r2SCAN+rVV10 run on n-decane (C10H22) finished: elastic tensor component C24 = 1.1 GPa, elastic tensor component C25 = 0.6 GPa, elastic tensor component C26 = -0.8 GPa, elastic tensor component C34 = -5.6 GPa, elastic tensor component C35 = 4.1 GPa, elastic tensor component C36 = -0.8 GPa
r2SCAN+rVV10 run on orthorhombic YAsS3 (Ama2) finished: electron DOS effective mass = 0.56 m_e, NC (300 K) = 1e+19 cm⁻³, energy difference between the first and second conduction bands = 0.12 eV, effective mass of a hole (m*h) = 0.62 m_e, hole DOS mass mdh = 0.61 m_e, hole effective density of states (Nv) at room temperature = 1.2e+19 cm⁻³